The initial uptake of Hf(NO3)4 with no inhibitor on bare Cu(111) versus β-Si3N4(0001) with 6.0 OH and 6.0 NH per nm² (precursor at 10 Pa) was studied in transition-state theory on optB88-vdW//r2SCAN+rVV10 (no better than guessing on published processes) (remark: r2SCAN+rVV10 missed its lab check on sticking probabilities; first steps on ideal surfaces, not a film's selectivity; the slab has a lower form; this approach missed its lab check on selectivity; uptake on Cu(111) may be too high; uptake on hydroxylated Si3N4 may be too high), where its orders of magnitude in uptake-rate ratio, Cu(111) over hydroxylated Si$_{3}$N$_{4}$, at 150 °C equals 0.0, its orders of magnitude in uptake-rate ratio, Cu(111) over hydroxylated Si$_{3}$N$_{4}$, at 250 °C equals 0.3 and its orders of magnitude in uptake-rate ratio, Cu(111) over hydroxylated Si$_{3}$N$_{4}$, at 350 °C equals 1.1.